antipolar orthorhombic (Pbca) ZrO2 with Al on 6.25% of the cation sites and Ta on 6.25% of the cation sites, clamped to the polar phase's (001) plane at +2% biaxial strain, in its own lowest orientation, one quasi-random Zr28Al2Ta2O64 cell
functional: DFT-LDA
remark: not checked against measurements
energy with respect to the monoclinic-phase film: 74.5 meV per formula unit

excess oxygen atom in a-W39Si23N38, in one cell, at the highest saddle of the easiest endless path, with nearby atoms Si 1.78, Si 1.89, W 2.44 Å away, without zero-point energy
functional: RPBE on rescaled r2SCAN geometries
remark: not checked against measurements; for H in metallic glasses such barriers are mostly above the measured ones; a learned potential made the glass
energy barrier to permeation per permeating atom measured from gas-phase O2 (S = 1): -0.32 eV
diffusivity activation energy (Ea): 3.39 eV

amorphous In-Zn-O with In:Zn = 1:1, O atom (bonded to 4 In; 3.31 Å from the defect) at interstitial H (charge +1; as a hydroxyl; nearest metals In at 2.6 Å, In at 2.6 Å, In at 2.8 Å, Zn at 2.9 Å and Zn at 3.1 Å)
functional: r2SCAN meta-GGA
remark: not checked against measurements; a learned potential made the glass; without the cell's charged background, about 0.2 eV higher per unit of positive charge; with the core hole its sign may differ
initial-state O 1s core-level binding energy shift relative to the O average in the defect-free film: 0.12 eV
ΔEB(O 1s, initial state) with respect to the same site in the defect-free cell: 0.29 eV

an O vacancy near the interface of amorphous Al2O3 on amorphous SiO2, 0.5 Å into the amorphous Al2O3 from interface 2, total charge +1, reaction: H in the O vacancy → the vacancy + H on a nearby anion
functional: r2SCAN meta-GGA
remark: one path at one site in one model; not checked against measurements
Ea,fwd: 2.36 eV
energy of the transition state relative to the final state: 1.20 eV
energy difference between final and initial states, E_f − Ei: 1.16 eV

(010)-oriented β-Ga2O3 with a hydroxylated surface (terminal OH: 5.8 × 10¹⁴ cm⁻², bridging OH: 5.8 × 10¹⁴ cm⁻²), C atom (in C4H10AlO; bonded to 3 H and Al) of the adsorbed product of the step O-H* + AlMe2(OiPr) → O-AlMe(OiPr)* + CH4, coverage 0.73 per nm²
functional: PBEsol ΔSCF on r2SCAN+rVV10 geometries
remark: not checked against measurements; the product may have lower forms
shift in C 1s binding energy from that of C bonded to 3 H and Al in dimethylaluminum isopropoxide (DMAI) vapor: -1.27 eV

encounter complex of Ti(CH3)Cl3 and CH3CH(CH3)OH in the gas-phase protolysis yielding Ti(CH3CH(CH3)O)Cl3 and CH4, singlet
functional: PW6B95-D3(BJ)//ωB97X-D3(BJ)
remark: not checked against measurements
ΔH(298 K) relative to separated reactants: -50.3 kJ/mol

an extra Re atom in amorphous W50Si20N30, relaxed from the largest voids, mean over sites
functional: r2SCAN meta-GGA
remark: a learned potential made the glass
net Bader charge on Re in the relaxed resting position: 0.08 e
Bader volume of Re at rest: 16.0 Å³
magnetic moment of Re at rest (not at a saddle point): 0 μ_B
nearest-neighbour distance from Re at its equilibrium position: 2.06 Å

interstitial H near the interface of pseudomorphic In0.5Ga0.5P on GaAs(001), 4.2 Å into the GaAs from interface 1, bonded to 1 As + 1 Ga at charge +1, bonded to 1 Ga at charge -1
functional: TASK
remark: one site in one model; a metastable level in HSE06; the same calculation in HSE06 missed its lab check
Fermi level position above the GaAs VBM where the stable charge state changes between +1 and 0: 1.19 eV
Fermi level position above the GaAs VBM where the stable charge state changes between 0 and -1: 0.37 eV

clean (110) facet of In0.5Ga0.5As, etch step *GaBr + HBr(g) → *GaBr-Br + H (on 1 As), where Br is shared with Ga (HBr splitting its H-Br bond; once the site has reacted with 1 HBr), 1.46 nm² cell
functional: r2SCAN+rVV10
remark: the alloy is an ordered stand-in
ΔE_ZPE of adsorption into the pre-reaction state: 0.01 eV
ZPE correction to the reaction energy (separated reactants → product): 0.06 eV

H interstitial in amorphous In-Ga-Zn-O (In:Ga:Zn = 3:1:2)
functional: HSE06 + transition-state theory with r2SCAN prefactors
remark: a learned potential made the glass; the activation energy is too high, to judge by measurements
standard deviation across samples of the Arrhenius activation energy of defect diffusion, charge state +1, 100 to 400 °C: 0.18 eV

zinc-blende indium(III) phosphide, Tc on the In site, net spin 1 μB at charge +1 and 0 μB at charge 0
functional: r2SCAN meta-GGA
remark: such values missed their lab check
reorganisation energy λ for q = +1, starting at the q = 0 equilibrium geometry: 0.08 eV
S (q = +1, from the q = 0 geometry): 4.0
effective phonon energy ħΩ in charge state +1, along the +1/0 configuration coordinate: 17 meV
reorganisation energy λ for q = 0, starting at the q = +1 equilibrium geometry: 0.09 eV
S (q = 0, from the q = +1 geometry): 4.0
effective phonon energy ħΩ in charge state 0, along the +1/0 configuration coordinate: 18 meV

AlH(CH3)2 on iodine-covered, Al-terminated θ-CuAl2(001) (I coverage 6.8 nm⁻²), 1.46 nm² cell
functional: RPBE//rev-vdW-DF2
remark: the same calculation in rev-vdW-DF2 missed its lab check on clean surfaces; the surface itself rearranges; an adsorbed state may be short-lived; it binds differently on the clean surface
change in adsorption energy relative to the clean surface (positive = weaker binding): 0.95 eV

reaction Ir(C2H4)2(Cp)* → Ir(C2H4)2* + (Cp)* on Ir(111) precovered with 5.6 CO per nm², 1.61 nm² cell
functional: harmonic transition-state theory on RPBE//rev-vdW-DF2
remark: any barrier to entering the layer is left out; DFT didn't follow the whole path; may be too fast, as any rise to the separated fragments isn't counted
log10(sr) at 300 °C, with sr the reactive sticking coefficient without blocking by the layer: -25.9

a single V adatom on monolayer MoTe2
functional: r2SCAN+rVV10
remark: this method missed its lab check on metal adatoms; the program warned about an electronic state
E_ads (vs. isolated atom, negative = bound): -1.839 eV

Pt at the Σ5 (210)[001] symmetric tilt grain boundary in bcc Mo, substituting on the most open Mo site, one solute atom per 0.89 nm²
functional: r2SCAN meta-GGA
remark: this method missed its lab check
segregation energy relative to a substitutional site in bulk Mo (negative = favorable segregation): -1.15 eV

surface reaction Al(N(CH3)2)3Cl(ads) → Al(N(CH3)2)3(ads) + Cl(ads) on RuAl(110) with mixed Al/Ru termination
functional: r2SCAN+rVV10//rev-vdW-DF2
remark: this method puts whole depositions too far uphill; the slab's lower magnetic state isn't used
reaction energy with each species adsorbed separately: -0.34 eV

pristine Cu(100), one impact of a neutral 25 eV Ar atom, incident along the normal, aimed at a point 0.1 Å from the highest Cu atom, on a line that passes 0.10 Å from Cu at the top and 1.69 Å from Cu 1.8 Å below the top, slab at 0 K, depths below the host's highest atom, negative above it
functional: r2SCAN molecular dynamics
remark: one trajectory, not a mean
projectile–nearest-atom separation at 45.6 fs: 2.82 Å
projectile–nearest-atom separation at 63.2 fs: 3.15 Å
projectile–nearest-atom separation at 79.6 fs: 3.55 Å
projectile–nearest-atom separation at 95.6 fs: 4.00 Å

amorphous Ga-Zn-O with Ga:Zn = 5:1, Ga atom (neighbours O at 1.88, 1.89, 1.93 and 1.98 Å; H at 1.68 Å; nearest metal Ga at 2.78 Å; 1.68 Å from the defect) at interstitial H (charge -1; as H on metal; nearest metals Ga at 1.7 Å, Ga at 1.8 Å, Ga at 2.8 Å, Ga at 3.0 Å and Ga at 3.6 Å)
functional: r2SCAN meta-GGA
remark: not checked against measurements; a learned potential made the glass; usually not the lowest form at this charge; includes a lasting rearrangement of the glass; without the cell's charged background, about 0.2 eV higher per unit of positive charge; with the core hole its sign may differ
initial-state Ga 1s core-level binding energy shift relative to the Ga average in the defect-free film: -0.18 eV
ΔEB(Ga 1s, initial state) with respect to the same site in the defect-free cell: -0.05 eV

3C-SiC (F-43m) with O on 3.12% of the Si sites (1.5×10²¹ cm⁻³), periodic array of neutral dopants, at the undoped r2SCAN lattice, site symmetry mm2, no spin-orbit coupling
functional: r2SCAN meta-GGA
remark: not checked against measurements; one dopant per cell can't show mixed charge states
host-band free-carrier density normalised to the dopant density: 0.00

Si0.5Ge0.5(100)-(2×1), with one Cl on each dimer atom, O atom (bonded to 2 Si of the surface; O-surface Si 1.62 to 1.63 Å) of reacted O3 (split into 2 × O (on Si) and O (on Ge and Si)), coverage 0.82 per nm²
functional: HSE06 ΔSCF on r2SCAN+rVV10 geometries
remark: one random arrangement of the alloy; other products may be lower
O 1s BE (vs. E_vac of the adsorbate-free surface, one-point calibration to experiment): 537.07 eV

MgZnO2:Ta (space group Pmc2₁) with Ta substituting 6.25% of Mg, [Ta_Mg] = 1.3×10²¹ cm⁻³, ordered alloy, periodic array of neutral dopants, at the undoped r2SCAN lattice, site symmetry 1, no spin-orbit coupling
functional: HSE06 on r2SCAN geometries
remark: not checked against measurements; another form is close in energy, and other methods may prefer it
EF relative to the CB edge (undoped host, equal number of excess electrons, jellium countercharge): 1.144 eV

gas-phase reaction SiCl3(CH2CH2CH3) + SiH3NHSiH3 → SiCl2(N(SiH3)2)(CH2CH2CH3) + HCl, second reactant: a molecular model of an imide bridge; surface modeled: silicon nitride
functional: ωB97X-D3(BJ)
change in entropy from reactants to products at 298 K and 1 bar: -45.9 J/(mol K)

the reaction Rh(C2H4)2(Cp)* → Rh(C2H4)2* + (Cp)* on Rh(111) precovered with 10.2 O per nm², 1.57 nm² cell
functional: r2SCAN+rVV10//rev-vdW-DF2
remark: the same calculation in rev-vdW-DF2 missed its lab check on clean surfaces' barriers; the barrier may be too high, as the path starts above the reactants' lowest state; DFT didn't follow the whole path; the slab's lower magnetic state isn't used
transition-state energy relative to the gas-phase reactant: -0.03 eV

alpha-quartz silicon dioxide, As-Sn pair (As_Si–Sn_Si), charge 0, spin 1/2, about C1 symmetry, nucleus: O with 1 As at 1.74 Å and 1 Sn at 1.93 Å, 1.74 Å from the atom with the most spin
functional: PBEsol on HSE06 geometries
remark: this charge is never the stable one
¹⁷O Fermi contact term: -16.7 MHz
A_dip(¹⁷O) (A∥ = A_iso + 2A_dip): -6.17 MHz
¹⁷O NQCC: -7.55 MHz
atomic spin population (Voronoi partitioning): 0.036 electrons

Si30C10O55H30 model of organosilicate glass (SiCOH) with a methyl-to-silicon ratio of 1:3, reaction Si-O + HBr → Si-Br + H-O of one molecule with one Si-O bond, at one 1.61 Å bond picked as typical, with the attacked Si bonded to 4 O, and the leaving O to 2 Si at an angle of 138° to the bond
functional: PBE0-D3(BJ) on r2SCAN+rVV10 geometries
remark: barely checked against measurements; the glass is a bond-switching model; probably about 0.2 eV too low, to judge by coupled cluster on molecules
ETS (vs. free gas + empty glass): 1.60 eV
reaction barrier measured from the molecule's most stable state beside the bond: 2.08 eV

F-43m InSb containing 2.3×10²⁰ cm⁻³ of Si_Sb defects (1.56% of Sb sites), periodic array of neutral dopants, at the undoped r2SCAN+rVV10 lattice, no spin-orbit coupling
functional: TASK on r2SCAN geometries
remark: the same calculation in HSE06 missed its lab check
upward shift of the absorption onset energy: 0.271 eV
optical m* for p-type carriers: 0.355 m_e
ωp (unscreened): 0.936 eV

SiH2I2 adsorbed on bare rutile TiO2(110), coverage 0.87 per nm², reacted: split into SiH2I (on O and Ti) and I (on Ti), 1 I-Si bond opened
functional: r2SCAN+rVV10
remark: not checked against measurements; depends on the slab's thickness; other products may be lower
reactive adsorption energy E_ads vs. gas-phase adsorbate (more negative = stronger binding): -2.28 eV

amorphous In-Ga-O with In:Ga = 3:1, Ga atom (bonded to 4 O; 2.90 Å from the defect) at an O vacancy (charge +2; the missing O was bonded to 4 In; nearest metals In at 2.5 Å, In at 2.6 Å, In at 2.7 Å, In at 2.8 Å and Ga at 2.9 Å)
functional: r2SCAN meta-GGA
remark: such values missed their lab check; a learned potential made the glass
⁷¹Ga NMR quadrupolar coupling parameter C_Q: 24.0 MHz
asymmetry parameter of the nuclear quadrupole interaction: 0.17

single In adatom at a close-packed step on the W(110) surface
functional: DFT (PBEsol)
remark: the same calculation in r2SCAN+rVV10 missed its lab check on barriers
hop barrier on the terrace at the top of the step: 0.265 eV
energy barrier for hops parallel to the step, at its lower edge: 0.277 eV
step-descent barrier by hopping, from the upper step edge: 0.510 eV
ΔEES for the hopping mechanism, ETS(descent) − ETS(terrace): 0.303 eV

amorphous mixed oxide of indium, gallium and zinc in the atomic proportions 1:3:6, O atom (neighbours Zn at 1.88 Å (which has 3 O), Ga at 1.94 Å (4 O), Zn at 2.04 Å (4 O), Zn at 2.22 Å (4 O); 2.75 Å from the defect) at an O vacancy (charge +2; the missing O was bonded to 4 Zn; nearest metals Zn at 2.1 Å, Zn at 2.6 Å, Zn at 2.8 Å, Zn at 2.9 Å and Ga at 3.5 Å), 1 eV broadening, energy scale calibrated to ZnO's measured peak
functional: LAK with a full core hole on r2SCAN geometries
remark: not checked against measurements; a learned potential made the glass
σ_peak (O K-edge absorption, 1st of 3 peaks): 1.07 Mb
O K-edge XAS peak cross-section (peak 2 of 3): 0.84 Mb
absolute height of the 3rd of 3 oxygen K-edge absorption peaks: 0.49 Mb

monoclinic Hf0.5Zr0.5O2, space group P21/c, with Y on 3.12% and P on 3.12% of cation sites, stress-free, one quasi-random Hf15Zr15YPO64 cell
functional: r2SCAN+rVV10
average transverse effective charge Z*T of Y: 3.94 e
average transverse effective charge Z*T of Hf: 5.21 e
average transverse effective charge Z*T of Zr: 5.22 e
average transverse effective charge Z*T of P: 4.14 e
average transverse effective charge Z*T of O: -2.57 e

[Ge(OH)6]²⁻(aq) + C4H6O5(aq) ⇌ [Ge(C4H3O5)(OH)3]²⁻(aq) + 3 H2O, ligand, in any protonation state: L-malate
functional: PBE0-D3(BJ)/SMD//B3LYP-D4 with no outer waters
remark: not checked against measurements, and ωB97M-V/SMD's mean absolute error on binding constants is 9.3 log units
base-10 logarithm of the equilibrium constant at 25 °C: 27.0